## ZnO(10$\bar{1}$0) (wurtzite), hydroxylated, with 3.0 terminal OH/nm², 3.0 bridging OH/nm² and 3.0 H$_2$O/nm², Hf atom (in C9H24HfN3; bonded to 3 N, and to 2 O of the surface) of the adsorbed product of the step O-H* + Hf(NEtMe)4 → O-Hf(NEtMe)3* + HNEtMe, coverage = 0.75/nm2
PBEsol ΔSCF on r2SCAN+rVV10 geometries results
remark: its lab check passed, but had no case like this; its calibration, in a metal, may not carry over; the product may have lower forms; less sure for a transition metal in a compound
core-level Hf 4f7/2 binding energy (from the vacuum level of the adsorbate-free surface, calibrated to one measured line): 19.54 eV

## clean monoclinic HfO$_2$(001) surface, surface Hf atom (bonded to 4 O, and to C of the adsorbate; 0.8 Å below the adsorbate-free surface's top heavy atom) beside intact adsorbed C2H4, coverage = 0.95/nm2
HSE06 ΔSCF on r2SCAN+rVV10 geometries results
remark: its lab check passed, but had no case like this; the surface is metastable, as it has a lower form; its calibration, in a metal, may not carry over; a bond of the surface opens; less sure for a transition metal in a compound
core-level Hf 4f7/2 binding energy (from the vacuum level of the adsorbate-free surface, calibrated to one measured line): 21.76 eV

## bare TiN(100), Hf atom (bonded to 4 N, and to N of the surface) of intact adsorbed Hf(NEtMe)4, coverage 0.56 per nm²
r2SCAN ΔSCF on r2SCAN+rVV10 geometries results
remark: its lab check passed, but had no case like this; its calibration, in a metal, may not carry over; less sure for a transition metal in a compound
core-level Hf 4f7/2 binding energy (from the Fermi level, calibrated to one measured line): 16.14 eV